DFT-r2SCAN predicts that Zr4AlN2S (P-6m2, hexagonal) has a free-carrier plasma energy without interband screening of 3.95 eV, a lowest of the three principal unscreened plasma energies of 2.51 eV, a lowest volume plasmon energy E_p of 16.10 eV, an absorptance averaged over the solar spectrum in the opaque limit of 42 %, a luminous transmittance T_lum for a 10 nm thin film of 24 % and a spectral width of the hyperbolic regime of 0.00 eV.